formula  space group  theory  average volume per atom [A^3/atom]
Ag3Pb2Cl7  Cm  r2SCAN+rVV10  23.9